Computed values

| Formula | Space group | System | Functional | Remark | Result | observed |
|---|---|---|---|---|---|---|
| γ-MoC | - | - | GGA-PBE | - | density of states within about 0.2 eV of the Fermi level 0.210 states/eV per atom; mean Fermi velocity 5.672 10⁵ m/s | - |
| V₂HfTa₂C₅ | No. 71 | (010) facet, thickness t = 8.8 Å | r²SCAN | - | work function 3.59 eV | - |
| MoFe₂B₄ | No. 71 | neutral V_B center (9-fold site), 35-site supercell | GGA-PBEsol | - | largest shift of a host atom 0.089 Å | - |
| Mg3Sb2 | P-3m1 | Li substituting for Mg (7-fold site), 1 in 27 | PBEsol+D3(BJ)-ATM | - | computed gap between filled and empty levels 0.000 eV | - |
| ordered BiBr₁.₅I₁.₅ | No. 8 | atomically thin sheet, 1L | PBE+D3(BJ) | doubtful | electron affinity 3.95 eV | - |
| CuAl₄ | No. 12 | (001) facet, thickness t = 11.9 Å | PBE+D3 | doubtful: it includes the strain energy of another functional's geometry | surface energy 1.32 J/m² | - |
| InGaBi2 | P3m1 | - | GGA-PBE | - | lattice constant a 4.685 Å; lattice constant c 7.724 Å; density 6.813 g/cm³; mean distance to the nearest neighbour 2.840 Å; shortest distance between two atoms 2.802 Å | - |
| ordered In₀.₂₅Al₀.₂₅Ga₀.₅P | No. 8 | - | GGA-PBE | - | mean distance from Ga to its 4 nearest neighbours 2.404 Å; mean distance from Al to its 4 nearest neighbours 2.403 Å | - |
| WSTe | No. 187 | neutral V_W center (next to 6 S), relative to the pure elements, supercell of 36 atoms | r²SCAN | doubtful: it includes the strain energy of another functional's geometry | defect formation energy 5.01 eV | - |
| Ga₂AlPAs₂ | No. 156 | (112̄0) facet, thickness t = 7.9 Å | PBEsol+D3 | doubtful: it includes the strain energy of another functional's geometry | surface energy 0.96 J/m² | - |
| HfN | No. 194 | (101̄0) facet, thickness t = 10.9 Å | WC | - | work function 3.83 eV | HfN (Fm-3m): work function = 3.7 eV |
| NbW3Se8 | Pmm2 | - | RPBE | - | density of states within about 0.4 eV of the Fermi level 0.255 states/eV per atom | - |
| chalcopyrite MgSiN₂ | No. 122 | (110) facet, thickness t = 4.9 Å | PBE+D3(BJ) | doubtful: it includes the strain energy of another functional's geometry | surface energy 2.54 J/m² | - |
| TiV3Al2C2 | P3m1 | (11-20) surface, 4.4 Å film | r²SCAN | doubtful: it includes the strain energy of another functional's geometry | surface energy 2.74 J/m² | - |
| Sc₃PO₇ | No. 160 | - | SevenNet-0 (machine-learned potential) | - | volume 13.5 Å³ per atom | - |
| ordered Cd₀.₂₅Mg₀.₇₅Se₀.₅Te₀.₅ | No. 35 | - | r²SCAN | doubtful | hole mass (harmonic mean over directions) 0.436 m_e | - |